Simulation summary

GaTeCl (space group Pnnm, orthorhombic); the Bethe-Salpeter equation for an X-ray absorption spectrum (on r²SCAN's bands); σ_abs at the first Cl K-edge XAS peak (BSE) 0.16 Mb